First-principles data

Compound & Space group & Method & Colour CIELAB (L*) & Colour CIELAB (a*) & Colour CIELAB (b*) & Colour CIELAB (C*) \\
\hline
TiTa2Nb3 & C2/m & DFT (r2SCAN) & 75 & 6 & -2 & 6 \\
Ni$_{13}$Ga$_{9}$ & #12 & DFT (r2SCAN) & 77 & 3 & 15 & 15 \\
Pt$_{4}$Cu$_{15}$Au & #123 & DFT (r2SCAN) & 84 & 2 & 5 & 5 \\
In12GeBi3 & P4/mmm & DFT (r2SCAN) & 92 & 0.00 & -1 & 1 \\
Ca4PdAgAu2 & R-3m & DFT (r2SCAN) & 83 & -1 & 10 & 10 \\
MgAgZn & #187 & DFT (r2SCAN) & 86 & 0.00 & -5 & 5 \\
La$_{2}$YAlO & #123 & DFT (r2SCAN) & 81 & 3 & 4 & 5 \\
ZrIrB$_{4}$ & #55 & DFT (r2SCAN) & 74 & 2 & 1 & 2 \\
BiThTe & P4/nmm & r2SCAN+rVV10 & 68 & -2 & -7 & 8 \\
Sr$_{3}$Pt$_{2}$P$_{3}$ & #63 & DFT (r2SCAN) & 66 & -2 & 0.00 & 2 \\
BaSrAu & #156 & r2SCAN+rVV10 & 85 & 2 & 3 & 3 \\
Rh$_{2}$PtGa$_{2}$ & #164 & DFT (r2SCAN) & 78 & -1 & 2 & 3 \\
Tl$_{2}$Te$_{2}$Se$_{3}$ & #12 & r2SCAN+rVV10 & 66 & 2 & -3 & 4 \\
Ti$_{2}$Ru & #139 & DFT (r2SCAN) & 81 & 1 & -1 & 1 \\
MgIrZnSi & #164 & DFT (r2SCAN) & 71 & 0.00 & 0.00 & 0.00 \\
Hf$_{4}$FeAl & #124 & DFT (r2SCAN) & 75 & 1 & 2 & 3 \\
Sc$_{4}$SeS$_{4}$ & #12 & DFT (r2SCAN) & 41 & 5 & -18 & 19 \\
RuPtGa$_{2}$ & #123 & DFT (r2SCAN) & 74 & 4 & 3 & 5 \\
hexagonal YCo₃ZnB & #191 & DFT (r2SCAN) & 78 & 1 & 7 & 7 \\
CaPd$_{2}$Al$_{2}$ & #139 & DFT (r2SCAN) & 93 & -4 & 14 & 14 \\
Mg$_{8}$NiPt$_{2}$ & #71 & DFT (r2SCAN) & 82 & 4 & -2 & 4 \\
Ca3AgO4 & Pm-3m & DFT (r2SCAN) & 19 & 38 & -5 & 38 \\
BaInSn & P-6m2 & DFT (r2SCAN) & 73 & 2 & 7 & 7 \\
La$_{5}$MgIn$_{6}$ & #71 & DFT (r2SCAN) & 83 & -2 & 4 & 5 \\
Y$_{6}$Rh$_{2}$Ga & #71 & DFT (r2SCAN) & 79 & -3 & 3 & 5 \\
Ca2NbPt4Ge3 & P-4m2 & DFT (r2SCAN) & 74 & 2 & -3 & 4 \\
Ti3PtAl2N & Fd-3m & DFT (r2SCAN) & 75 & 3 & 8 & 8 \\
Pt$_{2}$Cu$_{5}$B & #55 & DFT (r2SCAN) & 82 & 0.00 & 6 & 6 \\
V2AuAl & P4/mmm & DFT (r2SCAN) & 77 & -3 & -1 & 3 \\
SrCaPd2Sn4 & Amm2 & DFT (r2SCAN) & 75 & 0.00 & -2 & 2 \\
La2Ru5Si4 & Fmmm & DFT (r2SCAN) & 75 & -3 & 6 & 7 \\
Ni7SiAs2P2 & I4/mmm & DFT (r2SCAN) & 84 & -2 & 5 & 5 \\